Ti₂CN (Cmmm), +1.2% shear strain between [001] and [100]
functional: r2SCAN
calculated band-gap energy: 0.00 eV